First-principles data

formula	system	theory	remark	Mo 3d5/2 BE (vs. E$_F$, one-point calibration to experiment) [eV]	molybdenum 3d5/2 core-electron binding energy shift (ΔCEBE) from the same level in the substrate [eV]	Mo 3d5/2 CLS in the initial-state approximation, relative to the substrate peak [eV]	final-state (screening) contribution to the Mo 3d5/2 binding energy shift from the substrate line [eV]
clean (110) surface of molybdenum	surface Mo atom (bonded to 10 Mo, and to Si of the adsorbate; 0.1 Å above the adsorbate-free surface's top heavy atom) beside reacted SiI4 (split into Si (on Mo) and 4 × I (on Mo)), areal coverage of 0.89 per square nanometer	r²SCAN ΔSCF on r²SCAN+rVV10 geometries	its lab check passed, but had no case like this; other products may be lower	227.80	-0.10	0.01	-0.11